DFT results

compound	space group	case	method	result
Mo-Sc-Co compound Mo3ScCo8	P-1	middle dopant–dopant configuration	hybrid DFT (HSE06)	DOS within ~0.4 eV of EF 0.569 states/eV per atom
Mg-Ta-Pd compound Mg3TaPd4	P4/mmm	vanadium replacing Ta, sublattice concentration 1/4	DFT (r2SCAN)	DOS within ~0.4 eV of EF 0.414 states/eV per atom; degree of spin polarisation around EF 1.45 %; cell spin magnetic moment 2.675 Bohr magnetons; largest local magnetic moment (spin contribution) 2.167 Bohr magnetons